Calculated properties

With RPBE + harmonic transition-state theory on rescaled rev-vdW-DF2 geometries and vibrations, we obtain for inward diffusion of N at the Mo(100) surface (the most weakly bound atom of an adsorbed layer of 5.0 N atoms/nm² (4 per cell), with the others left on the surface, from its most stable site on the surface to that up to 2.15 Å deep) (remark: not checked against measurements) a log₁₀ rate constant (s⁻¹) at 200 °C of -12.7, a log₁₀ rate constant (s⁻¹) at 300 °C of -8.3 and a log₁₀ rate constant (s⁻¹) at 400 °C of -5.2.
With transition-state theory on r²SCAN+rVV10, we obtain for the reaction Si-O + H2 → Si-H + H-O of one molecule with one Si-O bond in glassy Si4O5N2 (one representative site, d(Si–O) = 1.65 Å, ∠Si–O–Si = 139°, attacked Si bound to 2 O + 2 N, leaving O to 2 Si) (remark: not checked against measurements; a learned potential made the glass; may be several orders of magnitude too high; the highest of 2 saddles; no tunnelling or back reaction) a log10 rate coefficient (s⁻¹, molecule already at the bond, 25 °C) of -30.6 and a decadic logarithm of the rate in s⁻¹, normalised per bond, with the dissolved molecules in equilibrium with 1 bar of gas at 25 °C of -39.7.
With RPBE + harmonic transition-state theory on rescaled rev-vdW-DF2 geometries and vibrations, we obtain for C diffusing outward at the Si/Ti-terminated (131) surface of TiSi2 in the C54 structure (a < b < c setting, C coverage 1.4 nm⁻², outward, lowest-energy site ≤ 2.15 Å deep → lowest-energy surface site) (remark: not checked against measurements; a host atom moved far off its site; a lower minimum on the inner side makes the barrier from there higher; the highest saddle may be that of a move along the surface; rough, as the saddle is mainly a motion of other atoms; the saddle leads to a state with a displaced host atom) a log₁₀ rate constant (s⁻¹) at 200 °C of 10.0, a log₁₀ rate constant (s⁻¹) at 300 °C of 10.5 and a log₁₀ rate constant (s⁻¹) at 400 °C of 10.9.
Calculations on the reaction Al-O + HCl → Al-Cl + H-O of one molecule with one Al-O bond in glassy Al2SiO5 (for a single typical 1.75 Å bond, target Al 4-fold coordinated by O, leaving O attached to 1 Si and 2 Al at 116° and 150° to the bond) with transition-state theory on r²SCAN+rVV10 (remark: not checked against measurements; a learned potential made the glass; the search is unsure in glasses with a metal; the attacked bond doesn't fully break; a higher saddle may lie on the way; no tunnelling or back reaction) yield a log10 rate coefficient (s⁻¹, molecule already at the bond, 400 °C) of 9.3, a decadic logarithm of the rate in s⁻¹, normalised per bond, with the dissolved molecules in equilibrium with 1 bar of gas at 400 °C of -26.4, a log10 rate coefficient (s⁻¹, molecule already at the bond, 900 °C) of 11.0 and a decadic logarithm of the rate in s⁻¹, normalised per bond, with the dissolved molecules in equilibrium with 1 bar of gas at 900 °C of -13.1.
With transition-state theory on r²SCAN+rVV10, we obtain for the reaction Si-Si + HCl → Si-Cl + H-Si of one molecule with one Si-Si bond in amorphous SiOₓ with x = 1.5 (modelled as Si44O66) (at one 2.37 Å bond picked as typical, with the attacked Si bonded to 3 O and 1 Si, and the leaving Si to 2 O and 2 Si at angles of 99°, 109° and 117° to the bond) (remark: not checked against measurements; the glass is a bond-switching model; other bonds change too; may be several orders of magnitude too high; no tunnelling or back reaction) a log10 rate coefficient (s⁻¹, molecule already at the bond, 25 °C) of -4.6 and a decadic logarithm of the rate in s⁻¹, normalised per bond, with the dissolved molecules in equilibrium with 1 bar of gas at 25 °C of -26.5.
Calculations on the reaction Si-C + CH3OH → Si-OCH3 + H-C of one molecule with one Si-C bond in organosilicate glass (SiCOH) with 25% of the bridging O atoms replaced by CH2 (Si32C16O48H32 supercell) (attack on Si bonded to 3 O and 1 C, cleaving one 1.86 Å bond to C that carries 2 H and 2 Si, at 110°, 110° and 112° to that bond, site chosen for low TS energy) with transition-state theory on r²SCAN+rVV10 (remark: not checked against measurements; the glass is a bond-switching model; may be several orders of magnitude too high; no tunnelling or back reaction) yield a log10 rate coefficient (s⁻¹, molecule already at the bond, 25 °C) of -15.0 and a decadic logarithm of the rate in s⁻¹, normalised per bond, with the dissolved molecules in equilibrium with 1 bar of gas at 25 °C of -15.8.
Calculations on outward diffusion of F at the Si-terminated IrSi(011) surface (axes b < a < c, the most weakly bound atom of an adsorbed layer of 5.1 F atoms/nm² (4 per cell), with the others left on the surface, from its most stable site up to 2.15 Å deep to that on the surface) with RPBE + harmonic transition-state theory on rescaled rev-vdW-DF2 geometries and vibrations (remark: not checked against measurements; a host atom moved far off its site; a lower route may have been missed) yield a log₁₀ rate constant (s⁻¹) at 200 °C of -4.6, a log₁₀ rate constant (s⁻¹) at 300 °C of -1.6 and a log₁₀ rate constant (s⁻¹) at 400 °C of 0.6.
With BEEF-vdW + harmonic transition-state theory on rescaled rev-vdW-DF2 geometries and vibrations, we obtain for inward diffusion of N at the Si-terminated hexagonal MoSi2(10-11) surface (the most weakly bound atom of an adsorbed layer of 5.6 N atoms/nm² (4 per cell), with the others left on the surface, from its most stable site on the surface to that up to 2.15 Å deep) (remark: not checked against measurements; the layer reconstructs the surface, and other reconstructions may be lower; metastable, as a structure with another adatom moved lies lower; a whole plane shifted sideways, so it may depend on the slab's size; a lower route may have been missed; the saddle leads to a state with another adatom moved) a log₁₀ rate constant (s⁻¹) at 200 °C of 0.7, a log₁₀ rate constant (s⁻¹) at 300 °C of 2.9 and a log₁₀ rate constant (s⁻¹) at 400 °C of 4.4.
Calculations on inward diffusion of F at the Si-terminated ZrSi2(021) surface (axes c < a < b, the most weakly bound atom of an adsorbed layer of 9.8 F atoms/nm² (6 per cell), with the others left on the surface, from its most stable site on the surface to that up to 2.58 Å deep) with BEEF-vdW + harmonic transition-state theory on rescaled rev-vdW-DF2 geometries and vibrations (remark: not checked against measurements; a whole plane shifted sideways, so it may depend on the slab's size; the saddle leads to a state with another adatom moved) yield a log₁₀ rate constant (s⁻¹) at 200 °C of -31.3, a log₁₀ rate constant (s⁻¹) at 300 °C of -23.6 and a log₁₀ rate constant (s⁻¹) at 400 °C of -18.3.
With r²SCAN+rVV10 + harmonic transition-state theory on rescaled rev-vdW-DF2 geometries and vibrations, we obtain for diffusion of subsurface C toward the Al-terminated Al3Ta(110) surface (C coverage 1.4 nm⁻², lowest-energy subsurface site (depth ≤ 2.15 Å) → lowest-energy adsorption site) (remark: not checked against measurements) a log₁₀ rate constant (s⁻¹) at 200 °C of -6.7, a log₁₀ rate constant (s⁻¹) at 300 °C of -3.2 and a log₁₀ rate constant (s⁻¹) at 400 °C of -0.8.
Calculations on outward diffusion of O at the Al/Ru-terminated RuAl(110) surface (1.3 O atoms/nm², from its most stable site up to 2.15 Å deep to that on the surface) with rev-vdW-DF2 + harmonic transition-state theory (remark: not checked against measurements; almost no barrier, so only a formal rate) yield a log₁₀ rate constant (s⁻¹) at 200 °C of 12.9, a log₁₀ rate constant (s⁻¹) at 300 °C of 12.9 and a log₁₀ rate constant (s⁻¹) at 400 °C of 12.9.
With r²SCAN+rVV10 + harmonic transition-state theory on rescaled rev-vdW-DF2 geometries and vibrations, we obtain for H diffusion into the Al-terminated Al3Ti(110) surface (surface → subsurface (0–2.15 Å) step for the most weakly bound of 10.0 H nm⁻² (7/cell), between the most stable sites of each, other adatoms on the surface, no tunneling) (remark: not checked against measurements) a log₁₀ rate constant (s⁻¹) at 200 °C of 7.8, a log₁₀ rate constant (s⁻¹) at 300 °C of 8.7 and a log₁₀ rate constant (s⁻¹) at 400 °C of 9.3.
Calculations on near-surface diffusion of S deeper into Si/Ti-terminated Ti5Si3(0001) (2.1 sulfur atoms nm⁻², surface to subsurface (depth ≤ 2.15 Å), most stable site in each region) with rev-vdW-DF2 + harmonic transition-state theory (remark: not checked against measurements) yield a log₁₀ rate constant (s⁻¹) at 200 °C of -18.5, a log₁₀ rate constant (s⁻¹) at 300 °C of -13.1 and a log₁₀ rate constant (s⁻¹) at 400 °C of -9.3.
With transition-state theory on r²SCAN+rVV10, we obtain for the reaction W-O + H2S → W-SH + H-O of one molecule with one W-O bond in glassy WO3 (single typical site: bond length 1.93 Å, W under attack with 6 O neighbors, departing O with 2 W neighbors and a bond angle of 109°) (remark: not checked against measurements; a learned potential made the glass; its cells are open ones, with large voids; the search is unsure in glasses with a metal; the attacked bond doesn't fully break; a higher saddle may lie on the way; no tunnelling or back reaction) a log10 rate coefficient (s⁻¹, molecule already at the bond, 400 °C) of 2.6, a decadic logarithm of the rate in s⁻¹, normalised per bond, with the dissolved molecules in equilibrium with 1 bar of gas at 400 °C of -0.1, a log10 rate coefficient (s⁻¹, molecule already at the bond, 900 °C) of 6.1 and a decadic logarithm of the rate in s⁻¹, normalised per bond, with the dissolved molecules in equilibrium with 1 bar of gas at 900 °C of 2.3.
With transition-state theory on r²SCAN+rVV10, we obtain for the reaction Sn-O + H2 → Sn-H + H-O of one molecule with one Sn-O bond in glassy ZnSnO3 (site: one bond selected for low TS energy, length: 1.96 Å, attacked Sn neighbours: 5 O, leaving O neighbours: 2 Zn + 1 Sn, angles to the bond at O: 104°, 124°) (remark: not checked against measurements; a learned potential made the glass; may be several orders of magnitude too high; the search is unsure in glasses with a metal; reducing the cations instead may be far more favourable; the attacked bond doesn't fully break; a higher saddle may lie on the way; no tunnelling or back reaction) a log10 rate coefficient (s⁻¹, molecule already at the bond, 25 °C) of 7.1.
With transition-state theory on r²SCAN+rVV10, we obtain for the reaction Al-N + H2 → Al-H + H-N of one molecule with one Al-N bond in glassy Al3O3N (reaction at Al having 3 Al–O and 2 Al–N bonds, cleaving a representative 1.97 Å bond to N that is 4-fold coordinated by Al at 88°, 98° and 124° to the cleaved bond) (remark: not checked against measurements; a learned potential made the glass; other bonds change too; may be several orders of magnitude too high; the search is unsure in glasses with a metal; no tunnelling or back reaction) a log10 rate coefficient (s⁻¹, molecule already at the bond, 25 °C) of -14.3 and a decadic logarithm of the rate in s⁻¹, normalised per bond, with the dissolved molecules in equilibrium with 1 bar of gas at 25 °C of -39.1.
Calculations on the reaction Hf-O + H2S → Hf-SH + H-O of one molecule with one Hf-O bond in glassy HfO2 (one scissile bond of 2.08 Å chosen for a low-energy transition state and product, 6 O around the attacked Hf, 3 Hf around the leaving O at 106° and 147° to the scissile bond) with transition-state theory on r²SCAN+rVV10 (remark: not checked against measurements; a learned potential made the glass; other bonds change too; the search is unsure in glasses with a metal; the highest of 2 saddles; the attacked bond doesn't fully break; a higher saddle may lie on the way; no tunnelling or back reaction) yield a log10 rate coefficient (s⁻¹, molecule already at the bond, 400 °C) of 3.3, a decadic logarithm of the rate in s⁻¹, normalised per bond, with the dissolved molecules in equilibrium with 1 bar of gas at 400 °C of -8.7, a log10 rate coefficient (s⁻¹, molecule already at the bond, 900 °C) of 7.5 and a decadic logarithm of the rate in s⁻¹, normalised per bond, with the dissolved molecules in equilibrium with 1 bar of gas at 900 °C of -3.1.
Calculations on the reaction Zr-O + H2 → Zr-H + H-O of one molecule with one Zr-O bond in glassy Zr2Al2O7 (for a single typical 2.21 Å bond, target Zr 7-fold coordinated by O, leaving O attached to 2 Al and 1 Zr at 97° and 139° to the bond) with transition-state theory on r²SCAN+rVV10 (remark: not checked against measurements; a learned potential made the glass; the search is unsure in glasses with a metal; includes the molecule's move from another atom, where it may react more easily; rough, as the saddle's unstable mode wasn't resolved; the attacked bond doesn't fully break; a higher saddle may lie on the way; no tunnelling or back reaction) yield a log10 rate coefficient (s⁻¹, molecule already at the bond, 400 °C) of 2.4 and a log10 rate coefficient (s⁻¹, molecule already at the bond, 900 °C) of 6.5.
With r²SCAN+rVV10 + harmonic transition-state theory on rescaled rev-vdW-DF2 geometries and vibrations, we obtain for migration of the O atom deeper into W at its (110) surface (10.5 O/nm² (6/cell), weakest-bound adatom, surface → subsurface (≤ 2.15 Å deep), most stable site of each, rest on the surface) (remark: not checked against measurements; rough, as the saddle is mainly a motion of other atoms; the saddle leads to a state with another adatom moved) a log₁₀ rate constant (s⁻¹) at 200 °C of -29.2, a log₁₀ rate constant (s⁻¹) at 300 °C of -21.8 and a log₁₀ rate constant (s⁻¹) at 400 °C of -16.7.
With r²SCAN+rVV10 + harmonic transition-state theory on rescaled rev-vdW-DF2 geometries and vibrations, we obtain for N diffusion into the Al-terminated NiAl(100) surface (10.6 N/nm² (7/cell), weakest-bound adatom, surface → subsurface (≤ 2.15 Å deep), most stable site of each, rest on the surface) (remark: not checked against measurements) a log₁₀ rate constant (s⁻¹) at 200 °C of -46.9, a log₁₀ rate constant (s⁻¹) at 300 °C of -36.4 and a log₁₀ rate constant (s⁻¹) at 400 °C of -29.1.
With transition-state theory on r²SCAN+rVV10, we obtain for the reaction Si-CH3 + CH3OH → Si-OCH3 + CH4 of one molecule with one Si-CH3 bond in organosilicate glass (SiCOH) with one methyl group to three Si (modelled as Si30C10O55H30) (at one 1.83 Å bond picked for a low product, with the attacked Si bonded to 3 O and 1 C, and the leaving C to 3 H and 1 Si at angles of 110°, 111° and 112° to the bond) (remark: not checked against measurements; the glass is a bond-switching model; may be several orders of magnitude too high; no tunnelling or back reaction) a log10 rate coefficient (s⁻¹, molecule already at the bond, 25 °C) of -25.7 and a decadic logarithm of the rate in s⁻¹, normalised per bond, with the dissolved molecules in equilibrium with 1 bar of gas at 25 °C of -27.1.
With r²SCAN+rVV10 + harmonic transition-state theory on rescaled rev-vdW-DF2 geometries and vibrations, we obtain for outward diffusion of H at the Al-terminated θ-CuAl2(001) surface (1.4 H atoms/nm², from its most stable site up to 2.15 Å deep to that on the surface, no tunneling) (remark: not checked against measurements) a log₁₀ rate constant (s⁻¹) at 200 °C of 8.8, a log₁₀ rate constant (s⁻¹) at 300 °C of 9.6 and a log₁₀ rate constant (s⁻¹) at 400 °C of 10.2.
Calculations on inward diffusion of C at the TiN(100) surface (1.4 C atoms/nm², from its most stable site on the surface to that up to 2.15 Å deep) with rev-vdW-DF2 + harmonic transition-state theory (remark: not checked against measurements; run without spin, though it may be magnetic) yield a log₁₀ rate constant (s⁻¹) at 200 °C of 9.0, a log₁₀ rate constant (s⁻¹) at 300 °C of 9.6 and a log₁₀ rate constant (s⁻¹) at 400 °C of 10.1.
With BEEF-vdW + harmonic transition-state theory on rescaled rev-vdW-DF2 geometries and vibrations, we obtain for oxygen outdiffusion at the ruthenium (0001) surface (least strongly bound atom of the O adlayer (10.5 nm⁻², 6 per cell), from its lowest-energy site within 2.15 Å below the surface to its lowest-energy adsorption site, other adatoms remaining on the surface) (remark: not checked against measurements) a log₁₀ rate constant (s⁻¹) at 200 °C of 0.9, a log₁₀ rate constant (s⁻¹) at 300 °C of 3.1 and a log₁₀ rate constant (s⁻¹) at 400 °C of 4.6.